Calculated properties

With LDA, we obtain for Mg2SnSiN4 in Pc, no. 7 (remark: doubtful: it includes the strain energy of another functional's geometry) a ΔHf of -1.04 eV/atom.
Calculations on ordered Si0.5Ge0.5 in Pmna, no. 53 with LDA (remark: doubtful: it includes the strain energy of another functional's geometry) yield a ΔHf of 0.03 eV/atom.
Calculations on NbMoN2 in P-6m2, no. 187 with SevenNet-l3i5 (machine-learned potential) yield a ΔHf of -0.59 eV/atom.
With PW91, we obtain for BaSrZrMnO6 in Pmmm, no. 47 (remark: not the ground state; doubtful: it includes the strain energy of another functional's geometry) a ΔHf of -2.90 eV/atom.
With r²SCAN, we obtain for a free-standing 2D crystal of Al3In3Se4S2 a ΔHf of -0.79 eV/atom.
Calculations on TaWTi6C8 in P2/m, no. 10 with rev-vdW-DF2 yield a ΔHf of -0.88 eV/atom.
Calculations on AuIn4 in C2/m, no. 12 with SevenNet-0 (machine-learned potential) yield a ΔHf of -0.06 eV/atom.
Calculations on vacancy-ordered double perovskite Rb2TeCl6 with LAK (remark: doubtful: it includes the strain energy of another functional's geometry) yield a ΔHf of -1.54 eV/atom. In experiments on it, the formation enthalpy is -1237 kJ/mol (single crystal, 298 K).